Simulation summary

formula  space group  functional  remark  mixing enthalpy with respect to Pmmn TlOCl and Pmmn GaOCl [meV/atom]
orthorhombic TlGa3O4Cl4  Fmm2, No. 42  rVV10  doubtful: the cell and its end members may not have kept one structure  29.91